Computed values

HISS gives the oxygen vacancy near the interface between amorphous Al2O3 and ZnO(11-20) (5.3 Å into the amorphous Al2O3 from interface 1, total charge +1, reaction: H in the O vacancy → the vacancy + H on a nearby anion) (remark: one path at one site in one model; the products have a lower arrangement; not checked against measurements) a reverse reaction barrier of 1.26 eV and a reaction energy ΔE_r (E_FS − E_IS) of 1.85 eV.
r²SCAN+rVV10 gives HNMe2 adsorbed on TiN(111), with a full layer of NH in the places of the next N (coverage 1.08 per nm², intact) (remark: not checked against measurements; an idealized termination) an E_ad (negative values indicate attraction to the surface) of -0.43 eV.
DLPNO-CCSD(T)/CBS//B3LYP-D4 plus ωB97M-V/SMD solvation gives Cl2 + In(OH)2(AsH2)(H2O) → AsH2Cl + InCl(OH)2(H2O) (in water) (undissociated molecules at 1 mol/L in pure water, no explicit solvent) (remark: checked against only a few measurements) a reaction Gibbs energy Δ_rG at 25 °C of -259.7 kJ/mol.
r²SCAN+rVV10 gives an inhibitor layer of ethanethiol (bound by EtSH + OH* → C2H5S* + H2O) on amorphous HfO2 with 6.7 OH per nm² (1.19 nm² cell, 0.8 molecules per nm²) (remark: one patch of a glass that a learned potential made) an average length of the S–Hf bonds anchoring the molecules to the surface of 2.68 Å, a Bader charge of the largest adsorbed moiety of a molecule, averaged over the molecules of -0.61 e and a difference in cell dipole moment, inhibited minus uninhibited surface (positive if its positive end points outward) of -0.10 e Å.
DFT-r2SCAN gives C (Fd-3m) (in compression along [111], other stresses relaxed) a lateral strain ε_lat normal to the plane containing the load axis and [1-10] at 12% longitudinal compressive strain of 1.0 %, a lateral strain ε_lat normal to the plane containing the load axis and [1-10] at 14% longitudinal compressive strain of 1.3 %, a lateral strain ε_lat normal to the plane containing the load axis and [1-10] at 16% longitudinal compressive strain of 1.6 %, a lateral strain ε_lat normal to the plane containing the load axis and [1-10] at 18% longitudinal compressive strain of 2.0 %, a lateral strain ε_lat normal to the plane containing the load axis and [1-10] at 20% longitudinal compressive strain of 2.5 % and a lateral strain ε_lat normal to the plane containing the load axis and [1-10] at 22% longitudinal compressive strain of 3.2 %.
optB88-vdW//rev-vdW-DF2 gives the reaction SiF3CH3* → CH3* + SiF3* on Ir(111) (remark: the same calculation in rev-vdW-DF2 missed its lab check; a much lower path may exist; DFT didn't follow the whole path) an activation energy (E_a) relative to the adsorbed reactant state of 1.23 eV and a transition-state energy referenced to the vapor-phase reactant of 0.84 eV.
RPBE//r²SCAN+rVV10 predicts that initially bare anatase TiO2(101), after replacing 2.6 O per nm² by S (1.16 nm² cell) has a change in vacuum level on surface modification, aligned to the potential in the slab interior of 0.44 eV.
rev-vdW-DF2 predicts that c-C(CH2CH3)(O)CHCHCHCHCH/Mo(110) has a net charge of the adsorbed species by Bader analysis of -1.62 e, an adsorption-induced work function change at a coverage of one adsorbate per 1.12 nm² of -0.80 eV and a highest unscaled harmonic adsorbate frequency ω_max of 3051 cm-1.